{"compound": "zinc-blende gallium arsenide", "system": "fluorine at an interstitial site, charge -1, no free-carrier scattering", "method": "PBEsol (partly with r2SCAN force constants) + T-matrix and Boltzmann transport", "remark": "the same calculation in r2SCAN missed its lab check on dopants that give free carriers; the defect's scattering is probably a little low", "critical defect concentration for a 10% drop in κ_L at 300 K [cm^-3]": 7.6e+18, "critical defect concentration for a 50% drop in κ_L at 300 K [cm^-3]": 1.9e+20}
{"compound": "ZnInGaO4", "space_group": "R3m", "system": "Si on In's site, ordered model, charge +1, no free-carrier scattering, averaged over directions", "method": "HSE06 (partly with r2SCAN force constants) + T-matrix and Boltzmann transport", "remark": "the same calculation in r2SCAN missed its lab check on dopants that give free carriers; the defect's scattering is probably a little low; the real, disordered material conducts heat much less well", "critical defect concentration for a 10% drop in κ_L at 300 K [cm^-3]": 8.1e+19}
{"compound": "C", "space_group": "Fd-3m", "system": "interstitial N, charge +1, no free-carrier scattering", "method": "HSE06 (partly with r2SCAN force constants) + T-matrix and Boltzmann transport", "remark": "the same calculation in r2SCAN missed its lab check on dopants that give free carriers; from a small supercell, whose images affect the defect strongly", "critical defect concentration for a 10% drop in κ_L at 300 K [cm^-3]": 1.2e+18, "critical defect concentration for a 50% drop in κ_L at 300 K [cm^-3]": 1.7e+19}
{"compound": "bixbyite indium oxide", "space_group": "No. 206", "system": "sulfur substituting for oxygen, neutral", "method": "r2SCAN + T-matrix and Boltzmann transport", "remark": "this method missed its lab check", "critical defect concentration for a 10% drop in κ_L at 300 K [cm^-3]": 9.9e+19}
{"compound": "4H-silicon carbide", "space_group": "No. 186", "system": "iron at an interstitial site, 4H polytype, charge -2, no free-carrier scattering, averaged over directions", "method": "PBEsol (partly with r2SCAN force constants) + T-matrix and Boltzmann transport", "remark": "the same calculation in r2SCAN missed its lab check on dopants that give free carriers; the defect's scattering is probably a little low; from a small supercell, whose images affect the defect strongly", "critical defect concentration for a 10% drop in κ_L at 300 K [cm^-3]": 4.3e+18, "critical defect concentration for a 50% drop in κ_L at 300 K [cm^-3]": 6.7e+19}
{"compound": "cubic aluminum arsenide", "system": "antimony substituting for aluminum, neutral", "method": "r2SCAN + T-matrix and Boltzmann transport", "remark": "this method missed its lab check", "critical defect concentration for a 10% drop in κ_L at 300 K [cm^-3]": 1.2e+18, "critical defect concentration for a 50% drop in κ_L at 300 K [cm^-3]": 1.9e+19}
{"compound": "diamond-cubic Ge", "space_group": "Fd-3m", "system": "Si on Ge's site, neutral", "method": "HSE06 (partly with r2SCAN force constants) + T-matrix and Boltzmann transport", "remark": "the same calculation in r2SCAN missed its lab check", "critical defect concentration for a 10% drop in κ_L at 300 K [cm^-3]": 8.2e+19}
{"compound": "wurtzite aluminum nitride", "system": "antimony substituting for aluminum, charge -2, no free-carrier scattering, averaged over directions", "method": "HSE06 (partly with r2SCAN force constants) + T-matrix and Boltzmann transport", "remark": "the same calculation in r2SCAN missed its lab check on dopants that give free carriers; the defect's scattering is probably a little low; from a small supercell, whose images affect the defect strongly", "critical defect concentration for a 10% drop in κ_L at 300 K [cm^-3]": 1.3e+18, "critical defect concentration for a 50% drop in κ_L at 300 K [cm^-3]": 2e+19}